Computed values

When Gd2Co3Ga9 in Cmcm is calculated with r2SCAN, the DOS at the Fermi level is 0.35 per eV per atom.

When Y2Cu4Ge3Si in P-4m2 is calculated with r2SCAN, the DOS at the Fermi level is 0.33 per eV per atom.

We ran r2SCAN on Zr2MnRu in P4/mmm and found that its DOS at the Fermi level is 0.76 per eV per atom.

We ran r2SCAN on Mg4AgIn3 in P4/mmm and found that its DOS at the Fermi level is 0.37 per eV per atom.

When Sr2GaBiSb in Pmmn is calculated with r2SCAN+rVV10, the DOS at the Fermi level is 0.35 per eV per atom.

When Sr4Se3 in R-3m is calculated with r2SCAN+rVV10, the DOS at the Fermi level is 0.20 per eV per atom.

We ran r2SCAN on HoGa in Cmcm and found that its DOS at the Fermi level is 0.54 per eV per atom.

When Nb3V8In in P3m1 is calculated with r2SCAN, the DOS at the Fermi level is 1.00 per eV per atom.

We ran r2SCAN on TaCoIr in P63/mmc and found that its DOS at the Fermi level is 0.58 per eV per atom.

We ran r2SCAN on Ba3Pd4Cu4 in I-43m and found that its DOS at the Fermi level is 0.13 per eV per atom.

When Na2Cu2Te3 in C2/m is calculated with r2SCAN+rVV10, the DOS at the Fermi level is 0.36 per eV per atom.

We ran r2SCAN on Zr2CP in R-3m and found that its DOS at the Fermi level is 0.32 per eV per atom.